rev-vdW-DF2 run on SSe4TaTeZr2 [Cm] finished: N(E) within ~0.4 eV of E_F = 0.402 states/eV per atom
r2SCAN+SOC run on Al8NiZr2 [P4/mmm], neutral Al monovacancy (site 2 of 3), 33 atoms/cell finished: N(E) within ~0.4 eV of E_F = 0.323 states/eV per atom
r²SCAN run on IrPd3 [I4/mmm], neutral Ir antisite on the Pd site (site 1 of 2), 32 atoms/cell finished: N(E) within ~0.4 eV of E_F = 1.342 states/eV per atom
HSE run on Cu3SbSe4 [P-43m], substitutional As impurity at the Sb site, sublattice concentration 1/4 finished: N(E) within ~0.4 eV of E_F = 0.158 states/eV per atom
GGA-PBEsol run on tetragonal cesium superoxide, neutral O monovacancy, 24 atoms/cell finished: N(E) within ~0.4 eV of E_F = 1.708 states/eV per atom
HSE run on AlAu3Ca2Zn4 [C222], substitutional Cd impurity at the Zn site (site 1 of 3), sublattice concentration 1/12 finished: N(E) within ~0.4 eV of E_F = 0.353 states/eV per atom
r²SCAN run on Co2IrNi [P4/mmm] finished: N(E) within ~0.4 eV of E_F = 0.837 states/eV per atom, spin polarisation near the Fermi level = -41.72 %, maximum site-projected spin moment = 2.113 Bohr magnetons
HISS run on Au4Ti [I4/m], substitutional Hf impurity at the Au site, 25% Hf doping finished: N(E) within ~0.4 eV of E_F = 0.413 states/eV per atom
r2SCAN+rVV10 run on Mg3Y3Ir2Al [P31m], Pd substituting for Ir, 1 in 6 finished: N(E) within ~0.4 eV of E_F = 0.591 states/eV per atom
r2SCAN+SOC run on Ca3NTl [Pm-3m], substitutional Na impurity at the Ca site, sublattice concentration 1/24 (remark: doubtful) finished: N(E) within ~0.4 eV of E_F = 0.585 states/eV per atom
r²SCAN run on Fe7Rh [Im-3m] finished: N(E) within ~0.4 eV of E_F = 0.648 states/eV per atom, spin polarisation near the Fermi level = -58.32 %, maximum site-projected spin moment = 2.944 Bohr magnetons
vdW-DF run on rutile VO2 [P42/mnm] finished: N(E) within ~0.4 eV of E_F = 0.521 states/eV per atom, spin polarisation near the Fermi level = 90.60 %, maximum site-projected spin moment = 1.025 Bohr magnetons
r2SCAN+rVV10 run on C8NbTa3Ti4 [P-1], substitutional Si impurity at the C site (site 4 of 4), sublattice concentration 1/16 finished: N(E) within ~0.4 eV of E_F = 0.305 states/eV per atom
SCAN+rVV10 run on Ga9Sc2Ti [P4/mmm] finished: N(E) within ~0.4 eV of E_F = 0.383 states/eV per atom
HISS run on C5Hf4Nb [C2/m], substitutional Sc impurity at the Hf site (site 1 of 2), sublattice concentration 1/12 finished: N(E) within ~0.4 eV of E_F = 0.137 states/eV per atom
GGA-PBEsol run on MoTa2W4 [R-3m], substitutional Nb impurity at the W site (next to 3 Mo, 4 Ta and 7 W), sublattice concentration 1/16 finished: N(E) within ~0.4 eV of E_F = 0.443 states/eV per atom
HISS run on Ge2LaRu2Sr [P4mm], substitutional Ga impurity at the Ge site (site 1 of 2), sublattice concentration 1/8 finished: N(E) within ~0.4 eV of E_F = 0.465 states/eV per atom
HSE run on Al4Cu4La3 [I-42m], substitutional Co impurity at the Cu site, sublattice concentration 1/12 finished: N(E) within ~0.4 eV of E_F = 0.477 states/eV per atom
vdW-DF2 run on HfInMnS3 [Cmcm], neutral In monovacancy, 36 atoms/cell (remark: not the ground state) finished: N(E) within ~0.4 eV of E_F = 0.359 states/eV per atom, spin polarisation near the Fermi level = -74.25 %, net spin magnetisation per cell = 24.86 Bohr magnetons, maximum site-projected spin moment = 3.667 Bohr magnetons
WC run on Ag2NiO2 [R-3m], N substituting for O, 12.5% N finished: N(E) within ~0.4 eV of E_F = 0.399 states/eV per atom, spin polarisation near the Fermi level = 17.71 %, maximum site-projected spin moment = 0.640 Bohr magnetons
r2SCAN+SOC run on C4TaTi4V3 [R3m], neutral C monovacancy (next to 3 Ti and 3 V), 24 atoms/cell (remark: doubtful: the average over energy may be far from the value at the Fermi level itself, and can even change the other way) finished: N(E) within ~0.4 eV of E_F = 0.802 states/eV per atom
BEEF-vdW run on LiPd2 [Fd-3m], neutral Pd-on-Li antisite, 24-atom cell finished: N(E) within ~0.4 eV of E_F = 0.668 states/eV per atom
GGA-PBEsol run on A15 SnTa3, substitutional W impurity at the Sn site, sublattice concentration 1/8 finished: N(E) within ~0.4 eV of E_F = 0.914 states/eV per atom
LDA run on AlIrMo5Ru [Pmm2] finished: N(E) within ~0.4 eV of E_F = 0.632 states/eV per atom